DFT results

RhSbAs [No. 14]
functional: r2SCAN+rVV10
crystal density: 8.48 g/cm³
formation energy ΔEcp relative to the most competing phases: -25 meV per atom
cohesive energy Ec: 4.44 eV/atom
experiment: density = 8.55 g/cm³ (arsenopyrite, 298 K)

Hf4BN3 [No. 12]
functional: DFT-r2SCAN
crystal density: 13.08 g/cm³
formation energy ΔEcp relative to the most competing phases: 19 meV per atom
cohesive energy Ec: 7.40 eV/atom
Fermi-level density of states: 0.23 per eV per atom

Sc2N [R-3m]
functional: r2SCAN+rVV10
crystal density: 3.63 g/cm³
cohesive energy Ec: 5.87 eV/atom
Fermi-level density of states: 0.741 per eV per atom

CdGaON [Pca21]
functional: r2SCAN+rVV10
crystal density: 6.62 g/cm³
formation energy ΔEcp relative to the most competing phases: 49 meV per atom
cohesive energy Ec: 3.98 eV/atom